Q: What does LAK with a full core hole on r²SCAN geometries give for an O atom (neighbours Zn at 1.92 Å (which has 4 O), Ga at 1.95 Å (5 O), In at 2.19 Å (5 O), In at 2.22 Å (6 O)) in a-InGaZnO (In:Ga:Zn = 1:2:1) (quenched structure 3, no defects, broadening of 1 eV, energy axis shifted so the ZnO peak matches experiment) (remark: not checked against measurements; a learned potential made the glass)?
A: The peak cross-section of the O K-edge absorption (1st of 2 peaks) is 1.01 Mb and the peak cross-section of the O K-edge absorption (2nd of 2 peaks) is 0.85 Mb.